Calculated properties

- amorphous InGaZnO4 (cooled at 270 K/ps), O atom (bonded to 1 In, 1 Ga and 1 Zn; 3.79 Å from the defect) at interstitial H (charge +1; as a hydroxyl; nearest metals Zn at 2.5 Å, In at 2.8 Å, In at 2.8 Å, Ga at 3.0 Å and In at 3.1 Å): r2SCAN (remark: not checked against measurements; a learned potential made the glass; without the cell's charged background, about 0.2 eV higher per unit of positive charge; with the core hole its sign may differ) O 1s binding energy shift in the initial-state approximation, relative to the O mean in the pristine film 0.27 eV, change in the atom's initial-state O 1s binding energy on introducing the defect 0.24 eV